[DFT (r2SCAN)] Cu4TeSeS2 [I-4]: electrons per atom (filled shells, Cu 3d) = 9.6, band centre from the Fermi level (filled shells, Cu 3d) = -2.73 eV, electrons per atom (filled shells, Te 5s) = 1.8, band centre from the Fermi level (filled shells, Te 5s) = -11.43 eV, electrons per atom (filled shells, Te 5p) = 4.4, band centre from the Fermi level (filled shells, Te 5p) = -2.87 eV
[r2SCAN+U] La2MoO5 [I4/m]: electrons per atom (filled shells, O 2p) = 4.8, band centre from the valence band top (filled shells, O 2p) = -3.14 eV
[DFT (r2SCAN)] Cs2KTlF6 [Fm-3m]: electrons per atom (filled shells, Tl 6p) = 0.6, band centre from the valence band top (filled shells, Tl 6p) = -2.28 eV, electrons per atom (filled shells, F 2p) = 5.7, band centre from the valence band top (filled shells, F 2p) = -1.03 eV
[DFT (r2SCAN)] Sc9GaAl2 [P4/mmm]: electrons per atom (filled shells, Al 3p) = 2.8, band centre from the Fermi level (filled shells, Al 3p) = -1.85 eV
[DFT (r2SCAN)] Hf3Ni2Pd2P4 [Pm]: electrons per atom (filled shells, Hf 5d) = 3.1, band centre from the Fermi level (filled shells, Hf 5d) = -3.65 eV, electrons per atom (filled shells, Ni 3d) = 8.8, band centre from the Fermi level (filled shells, Ni 3d) = -2.71 eV, electrons per atom (filled shells, Pd 4d) = 9.2, band centre from the Fermi level (filled shells, Pd 4d) = -4.08 eV
[r2SCAN+rVV10] Rb6Au2H3Br [C2/m]: electrons per atom (filled shells, Rb 4p) = 6.0, band centre from the valence band top (filled shells, Rb 4p) = -11.54 eV, electrons per atom (filled shells, Au 5d) = 9.9, band centre from the valence band top (filled shells, Au 5d) = -2.73 eV, electrons per atom (filled shells, H 1s) = 1.6, band centre from the valence band top (filled shells, H 1s) = -1.43 eV
[r2SCAN+rVV10] Hg2CdS3 [Cc]: electrons per atom (filled shells, Hg 5d) = 10, band centre from the valence band top (filled shells, Hg 5d) = -6.34 eV, electrons per atom (filled shells, Cd 4d) = 10, band centre from the valence band top (filled shells, Cd 4d) = -7.95 eV, electrons per atom (filled shells, S 3p) = 5.1, band centre from the valence band top (filled shells, S 3p) = -2.52 eV
[DFT (r2SCAN)] RhSi4 [P3_121]: electrons per atom (filled shells, Rh 4d) = 8.3, band centre from the Fermi level (filled shells, Rh 4d) = -4.12 eV, electrons per atom (filled shells, Si 3p) = 2.6, band centre from the Fermi level (filled shells, Si 3p) = -4.44 eV
[r2SCAN+rVV10] C20H16 [P-1]: electrons per atom (filled shells, C 2p) = 3.1, band centre from the valence band top (filled shells, C 2p) = -4.97 eV, electrons per atom (filled shells, H 1s) = 0.7, band centre from the valence band top (filled shells, H 1s) = -5.68 eV
[DFT (r2SCAN)] Ti2MnIr2AgGa2 [P-4m2]: electrons per atom (filled shells, Ag 4d) = 9.7, band centre from the Fermi level (filled shells, Ag 4d) = -5.85 eV, electrons per atom (filled shells, Ga 4s) = 1.2, band centre from the Fermi level (filled shells, Ga 4s) = -7.71 eV, electrons per atom (filled shells, Ga 4p) = 2.7, band centre from the Fermi level (filled shells, Ga 4p) = -3.82 eV
[DFT (r2SCAN)] V2Mo5 [C2/m]: electrons per atom (filled shells, V 3d) = 3.8, band centre from the Fermi level (filled shells, V 3d) = -1.82 eV, electrons per atom (filled shells, Mo 4d) = 5.2, band centre from the Fermi level (filled shells, Mo 4d) = -2.58 eV
[r2SCAN+rVV10] SnS [Cmc21]: electrons per atom (filled shells, Sn 5s) = 1.8, band centre from the valence band top (filled shells, Sn 5s) = -5.58 eV, electrons per atom (filled shells, Sn 5p) = 1.8, electrons per atom (filled shells, S 3p) = 4.6, band centre from the valence band top (filled shells, S 3p) = -3.08 eV
[r2SCAN+rVV10] Tl3InSe2 [C2/m]: electrons per atom (filled shells, Tl 6s) = 1.7, band centre from the Fermi level (filled shells, Tl 6s) = -5.73 eV, electrons per atom (filled shells, Tl 6p) = 1.2, electrons per atom (filled shells, In 5s) = 1.5, band centre from the Fermi level (filled shells, In 5s) = -4.35 eV, electrons per atom (filled shells, In 5p) = 1.4
[DFT (r2SCAN)] RuRhIn2 [Fm-3m]: electrons per atom (filled shells, In 5p) = 2.0, band centre from the Fermi level (filled shells, In 5p) = -3.80 eV
[r2SCAN+rVV10] KScUSe5 [Cmcm]: electrons per atom (filled shells, Se 4p) = 4.5, band centre from the valence band top (filled shells, Se 4p) = -2.66 eV
[DFT (r2SCAN)] Rb4ZnH6 [Cm]: electrons per atom (filled shells, Rb 4p) = 6.0, band centre from the valence band top (filled shells, Rb 4p) = -10.76 eV, electrons per atom (filled shells, Zn 3d) = 10, band centre from the valence band top (filled shells, Zn 3d) = -5.61 eV, electrons per atom (filled shells, H 1s) = 1.6, band centre from the valence band top (filled shells, H 1s) = -1.33 eV